Computed values

optB88-vdW//rev-vdW-DF2 gives the CHCHC* fragmentation step giving CHC* + CH* on an Ru(10-15) slab (remark: the same calculation in rev-vdW-DF2 missed its lab check) an activation barrier from the adsorbed reactant of 1.34 eV.